Calculated properties

MgZnO2 (#187) by revPBE+D3(BJ) (remark: without LO-TO splitting) => ω_max(Γ) 522 cm⁻¹
HfVTe4, isolated sheet by DFT-PBEsol => E_vac − E_F 4.83 eV
Ge5SnN8 (#6) by DFT-PBE => mean bond length between the Sn site and its 4 nearest neighbours 2.004 Å
NbAg (P-6m2) by DFT-PBE => DOS near E_F (about ±0.2 eV) 0.806 states/eV per atom, average v_F 5.497 10⁵ m/s